Simulation summary

Si(100)-2×1:H, with a single H on every dimer atom, reaction SiH2I2 → SiH2I* + I* (opening one of the surface's Si-Si bonds), 1.18 nm² supercell, gas pressure 10 Pa by transition-state theory on HSE06-D3(BJ)//r²SCAN+rVV10 (remark: r2SCAN+rVV10 missed its lab check on sticking probabilities; with estimated vibrations) -> log10 k_fwd (k_fwd in s⁻¹, adsorbed reactant) at 250 °C -4.3
hexagonal Ru (space group P6₃/mmc), loosely packed step along the [1-100] direction on the (0001) facet, unreconstructed monatomic steps, vicinal (11-28) surface, terrace width 5.4 Å, averaged over the two alternating steps and over Ru atoms with coordination number 8 (cutoff 3.15 Å) by DFT-PBEsol -> displacement u_⊥ from the bulk lattice site (normal to the vicinal plane, positive outwards) -0.11 angstrom, mean signed deviation of bond lengths from their bulk values -2.1 %, ε_d − E_F (occupied states only) -2.73 eV
diffusion of the O self-interstitial in bulk monoclinic ZrO2, charge -2 by DFT-PBEsol (remark: not checked against measurements; no finite-size charge correction) -> barrier to migration 0.20 eV
perovskite SrTiO3 with 2 Er for Ti and 1 O vacancy in 4 formula units, lowest arrangement found, stress-free, space group Pm, pseudocubic axes a ≤ b ≤ c by PBEsol on r²SCAN+rVV10 geometries (remark: this method missed its lab check) -> ion-clamped dielectric constant in the a direction 4.51, bb component of the electronic dielectric tensor 4.63, optical dielectric constant along the c axis 4.17
an isolated pair of neutral Ca and Ge atoms, lowest electronic state found, spin-unrestricted by scalar-relativistic r²SCAN -> S² expectation value at an internuclear distance of 1.1 Å 0.00, S² expectation value at an internuclear distance of 1.2 Å 0.00, S² expectation value at an internuclear distance of 1.3 Å 0.00, S² expectation value at an internuclear distance of 1.4 Å 0.00, S² expectation value at an internuclear distance of 1.5 Å 0.00, S² expectation value at an internuclear distance of 1.6 Å 0.00
bare α-Al₂O₃ (0001) substrate, surface Al atom (bonded to 3 O, and to O of the adsorbate; 0.3 Å above the adsorbate-free surface's top heavy atom) beside intact adsorbed acetone, adsorption density 0.73 nm⁻² by r²SCAN on r²SCAN+rVV10 geometries -> ground-state Bader charge of Al 2.48 e, Bader atomic charge q(Al) in the core-hole final state, hole charge counted 2.99 e
clean RuAl(110), C atom (bonded to F, and to 2 Ru of the surface) of intact adsorbed CF, adsorption density 1.00 nm⁻² by RPBE ΔSCF on r²SCAN+rVV10 geometries (remark: its lab check passed, but had no case like this; at best metastable, as a reacted form is lower) -> binding energy of the C 1s photoemission line (zero at the Fermi level, calibrated using one measured line) 285.48 eV
gaseous ReO2Me, name: methyldioxorhenium by B2GP-PLYP-D3(BJ)//ωB97X-D3(BJ) (remark: not checked against measurements) -> adiabatic IP 8.76 eV, vertical electron affinity 1.27 eV, EA (adiabatic) 1.97 eV, VDE (anion) 2.29 eV
tetragonal P42/nmc ZrO₂ with Ga substituting 3.12% of the cation sites and F substituting 1.56% of the anion sites, zero stress, one Zr₃₁GaO₆₃F special quasirandom structure (SQS) by r²SCAN+rVV10 -> effective CN of F 3.2, mean bond length of fluorine atoms 2.273 angstrom
an extra La atom in hydrogenated amorphous silicon nitride (SiN:H) with 20% H, charge +1, mean over cells by DD-PBE0 on r²SCAN geometries (remark: not checked against measurements; the glass is a bond-switching model; a lower path may be missing; the guest binds to a flaw of the glass in some cells) -> overall barrier to travel 10 Å from the most stable position 5.39 eV
reaction Se(CF₃)Cl(g) → SeCl(g) + CF₃(g) by PBE0-D3(BJ)//ωB97X-D3(BJ) (remark: not checked against measurements) -> bond cleavage energy at 0 K 2.41 eV
amorphous Ta2O5 with 4.7 OH per nm², reaction [C4H12NSi]* + Ru(tmm)(CO)3 → [C4H12NSi]Ru(tmm)(CO)2* + CO (Ru(tmm)(CO)3 = tricarbonyl(trimethylenemethane)ruthenium) at a full inhibitor layer of bis(dimethylamino)dimethylsilane (bound by SiMe2(NMe2)2 + H* → SiC4H12N* + C2H7N; 3.1 per nm²), 1.27 nm² cell by optB88-vdW//r²SCAN+rVV10 (remark: not checked against measurements; an unconfirmed saddle; one patch of a glass that a learned potential made; the slab has a lower form) -> transition-state energy relative to the separated reactants 1.15 eV, surface reaction barrier starting from the adsorbed state 1.73 eV
cubic Fe (space group Im-3m), Cᵢ, FM, lowest-energy site, C coordinated by 6 Fe by RPBE -> Bader charge on C -1.08 e, QTAIM atomic basin volume of C 8.1 Å3, local magnetic moment on C 0.16 μ_B, total magnetic moment change ΔM with respect to the pristine host -0.1 μ_B
Mo(110)-(2×1) with 0.5 ML of O in threefold hollow sites, O atom (bonded to N, and to Mo of the surface) of intact adsorbed NO, adsorption density 0.89 nm⁻² by PBEsol ΔSCF on r²SCAN+rVV10 geometries (remark: a bond of the surface opens) -> binding energy of the O 1s photoemission line (zero at the Fermi level, calibrated using one measured line) 531.15 eV
low-density non-crystalline InGaZnO₄ (mass density 4.75 g/cm³), O atom (bonded to 1 In and 2 Ga at 1.85 to 2.24 Å), sample 2, generated by quenching, no defect introduced by r²SCAN with semicore states (remark: such values missed their lab check; a learned potential made the glass) -> electric quadrupole coupling constant C_Q of the O-17 nucleus -4.93 MHz
bare C54-TiSi2(001) versus amorphous SiO2 with 4.1 OH per nm², initial uptake of MoCl5 after the inhibitor butanethiol (100 Pa; a layer with a one-molecule gap in each cell wherever it stays), precursor at 10 Pa by transition-state theory on r²SCAN+rVV10 (no better than guessing on published processes) (remark: this method missed its lab check on sticking probabilities; first steps on ideal surfaces, not a film's selectivity; one patch of a glass that a learned potential made; the limits are for a further step that takes 1 s or no time; the slab has a lower form; this approach missed its lab check on selectivity; uptake on SiO2 may be too low; uptake on TiSi2(001) is rough) -> lower-bound estimate of the decadic logarithm of the uptake-rate ratio of TiSi₂(001) to SiO₂ at 400 °C -9.0, lower-bound estimate of the decadic logarithm of the uptake-rate ratio of TiSi₂(001) to SiO₂ at 550 °C -9.8, log10 of the TiSi₂(001)/SiO₂ uptake rate ratio, upper limit, at 400 °C 1.8, log10 of the TiSi₂(001)/SiO₂ uptake rate ratio, upper limit, at 550 °C 2.2
acetic acid adsorbed on GaN(0001), with OH on three in four of the top Ga atoms and H2O on the rest, non-dissociative adsorption, θ = 0.95 nm⁻² by r²SCAN+rVV10 (remark: the slab has an unscreened polarization field; the surface is metastable, as it has a lower form) -> E_def,surf 0.31 eV, adsorbate deformation energy 0.11 eV, ΔE_int of the deformed adsorbate and slab -1.28 eV, nonlocal correlation contribution to the adsorption energy (dispersion) -0.24 eV
regular Zn-O bond near the a-HfO₂/a-InGaZn₄O₇ interface, 0.2 Å into the amorphous HfO2 from interface 1, total charge 0, reaction: among the atoms of Zn-O + H2O, a step that breaks O-Hf and O-H and forms Ga-O, Zn-O, Zn-O, O-Hf and O-H by HISS + transition-state theory with a kT/h prefactor (remark: one path at one site in one model; a more direct path may be much lower; an end point may not be fully relaxed; not checked against measurements) -> log10(k_f/s⁻¹) with zero-point energy correction at 125 °C 3.1, log10(k_f/s⁻¹) with zero-point energy correction at 400 °C 7.4
amorphous In-Ga oxide (In:Ga = 2:1), In atom (with a share of the trapped electrons; neighbours O at 2.15, 2.23, 2.24, 2.27 and 2.31 Å; nearest metal In at 2.79 Å; 1.99 Å from the defect) at an O vacancy (charge 0; the missing O was bonded to 3 In and 1 Ga; nearest metals In at 1.7 Å, In at 2.0 Å, Ga at 2.2 Å, In at 2.7 Å and Ga at 3.3 Å) by LAK ΔSCF on r²SCAN geometries (remark: not checked against measurements; a learned potential made the glass; includes a lasting rearrangement of the glass) -> XPS chemical shift ΔE_b of the In 3d level relative to its mean in the defect-free film -0.01 eV
dissociation of adsorbed CH₃C(CH)O into adsorbed CH₃CCH and O on the Al/Rh-terminated RhAl(110) surface by rev-vdW-DF2 (remark: not checked against measurements) -> reaction energy for separately adsorbed reactants and products -0.58 eV
gas-phase dissociative electron attachment e⁻ + Se(NH2)(NEtMe) → Se(NH2) + NEtMe⁻ by B2GP-PLYP-D3(BJ)//ωB97X-D3(BJ) (remark: not checked against measurements) -> thermochemical threshold E_th(0 K) 1.35 eV
the gas-phase ligand exchange WF6 + AlCl3 → WClF5 + AlCl2F by PBE0-D3(BJ)//ωB97X-D3(BJ) (remark: not checked against measurements; a lower saddle may exist) -> relative enthalpy ΔH of the singlet TS in step 1 of 2 at 298 K (separated reactants as zero) 10.6 kJ/mol
amorphous In-Ga oxide (In:Ga = 3:1), O atom (neighbours Ga at 1.82 Å (which has 4 O), In at 2.13 Å (6 O), In at 2.28 Å (6 O)), defect-free, quenched sample 3, 1 eV broadening, energy scale calibrated to ZnO's measured peak by LAK with a full core hole on r²SCAN geometries (remark: not checked against measurements; a learned potential made the glass) -> O K-edge XAS peak cross-section (1st of 2 peaks) 0.95 Mb, oxygen K-edge photoabsorption cross section at peak 2 of 2 0.86 Mb
electron-induced loss of a singly charged iodine cation from gas-phase InHI leaving neutral InH and 2 free electrons by ωB97M-V//ωB97X-D3(BJ) (remark: not checked against measurements) -> thermochemical threshold E_th(0 K) 11.86 eV